DFT results

Interstitial P in IrSi in Pnma (most stable site, P takes a site of Si and pushes that atom out, P next to 6 Ir and 2 Si, host Si displaced off the lattice sites) was studied in r2SCAN (remark: rough, from a coarse k-mesh), where its relaxation volume equals 13.8 Å³.